compound	space group	functional	result
Ag2AlSnS4	I-4	DFT-r2SCAN	product of resistivity and electron mean free path along the least favourable axis 228 ×10⁻¹⁶ Ω m²; spin polarisation of the current -49 %
RhCuAuZn	Pmmm	DFT-r2SCAN	product of resistivity and electron mean free path along the least favourable axis 10.9 ×10⁻¹⁶ Ω m²
Tm₂Ni₃Si₅	Ibam, no. 72	DFT-r2SCAN	product of resistivity and electron mean free path along the least favourable axis 34.9 ×10⁻¹⁶ Ω m²
PdCr₃Te₈	R3̄m, no. 166	r2SCAN+rVV10	product of resistivity and electron mean free path along the least favourable axis 52.5 ×10⁻¹⁶ Ω m²; spin polarisation of the current 0.0 %
CoInSn	Fddd, no. 70	DFT-r2SCAN	product of resistivity and electron mean free path along the least favourable axis 20.7 ×10⁻¹⁶ Ω m²
HfCuGaGe	P4/nmm	DFT-r2SCAN	product of resistivity and electron mean free path along the least favourable axis 12.5 ×10⁻¹⁶ Ω m²
PtAuSn₂	Pmmn, no. 59	DFT-r2SCAN	product of resistivity and electron mean free path along the least favourable axis 22.7 ×10⁻¹⁶ Ω m²
La₂Fe₂P₂N	C2/m, no. 12	DFT-r2SCAN	product of resistivity and electron mean free path along the least favourable axis 58.2 ×10⁻¹⁶ Ω m²
La4SbNSe2	Cmcm	r2SCAN+rVV10	product of resistivity and electron mean free path along the least favourable axis 68.1 ×10⁻¹⁶ Ω m²
NbMoIr₂	P4/mmm, no. 123	DFT-r2SCAN	product of resistivity and electron mean free path along the least favourable axis 7.08 ×10⁻¹⁶ Ω m²
BaPt₂In	P6₃/mmc, no. 194	DFT-r2SCAN	product of resistivity and electron mean free path along the least favourable axis 68.8 ×10⁻¹⁶ Ω m²
Pd2Pt4Bi	C2/m	DFT-r2SCAN	product of resistivity and electron mean free path along the least favourable axis 17.1 ×10⁻¹⁶ Ω m²
Mg₂Ir₂B	Cmmm, no. 65	DFT-r2SCAN	product of resistivity and electron mean free path along the least favourable axis 31.1 ×10⁻¹⁶ Ω m²
Ag₂Mn₂AlS₆	C2/m, no. 12	DFT-r2SCAN	product of resistivity and electron mean free path along the least favourable axis 103 ×10⁻¹⁶ Ω m²; spin polarisation of the current 100 %
La₃CuO	Pnma, no. 62	DFT-r2SCAN	product of resistivity and electron mean free path along the least favourable axis 37.5 ×10⁻¹⁶ Ω m²
AgAu₅Zn₈	I4̄, no. 82	DFT-r2SCAN	product of resistivity and electron mean free path along the least favourable axis 16.6 ×10⁻¹⁶ Ω m²
ZrPd₁₂Au₆	R3̄, no. 148	DFT-r2SCAN	product of resistivity and electron mean free path along the least favourable axis 28.7 ×10⁻¹⁶ Ω m²
NiAgAs₂	P3̄m1, no. 164	DFT-r2SCAN	product of resistivity and electron mean free path along the least favourable axis 21.7 ×10⁻¹⁶ Ω m²
La₃O₂Se₂	C2/m, no. 12	DFT-r2SCAN	product of resistivity and electron mean free path along the least favourable axis 306 ×10⁻¹⁶ Ω m²; spin polarisation of the current 6 %
Ba₄AuS₃	Pmmm, no. 47	r2SCAN+rVV10	product of resistivity and electron mean free path along the least favourable axis 64.5 ×10⁻¹⁶ Ω m²; spin polarisation of the current 26 %
CrPd5	P-62m	DFT-r2SCAN	product of resistivity and electron mean free path along the least favourable axis 14.0 ×10⁻¹⁶ Ω m²
CaLaIn₂	I4/mmm, no. 139	DFT-r2SCAN	product of resistivity and electron mean free path along the least favourable axis 41.5 ×10⁻¹⁶ Ω m²
Ti₅NbPt₂	P4̄m2, no. 115	DFT-r2SCAN	product of resistivity and electron mean free path along the least favourable axis 18.7 ×10⁻¹⁶ Ω m²
SrYRh2	P4/mmm	DFT-r2SCAN	product of resistivity and electron mean free path along the least favourable axis 14.1 ×10⁻¹⁶ Ω m²
Y₅Tl₃	P6₃/mcm, no. 193	DFT-r2SCAN	product of resistivity and electron mean free path along the least favourable axis 38.3 ×10⁻¹⁶ Ω m²
Au6Zn5Ga	Cmmm	DFT-r2SCAN	product of resistivity and electron mean free path along the least favourable axis 10.3 ×10⁻¹⁶ Ω m²
Cu₁₄AuAs	Amm2, no. 38	DFT-r2SCAN	product of resistivity and electron mean free path along the least favourable axis 13.2 ×10⁻¹⁶ Ω m²
double perovskite Sr₂YIrO₆	P2₁/c, no. 14	DFT-r2SCAN	product of resistivity and electron mean free path along the least favourable axis 50.3 ×10⁻¹⁶ Ω m²; spin polarisation of the current -100 %
Au₅In₄	C2/m, no. 12	DFT-r2SCAN	product of resistivity and electron mean free path along the least favourable axis 14.6 ×10⁻¹⁶ Ω m²
Sr₂RhAuIn₄	Amm2, no. 38	DFT-r2SCAN	product of resistivity and electron mean free path along the least favourable axis 27.1 ×10⁻¹⁶ Ω m²
LaNiAgGe₂	I4̄m2, no. 119	DFT-r2SCAN	product of resistivity and electron mean free path along the least favourable axis 16.9 ×10⁻¹⁶ Ω m²
SmAuAs₂	Pnma, no. 62	DFT-r2SCAN	product of resistivity and electron mean free path along the least favourable axis 247 ×10⁻¹⁶ Ω m²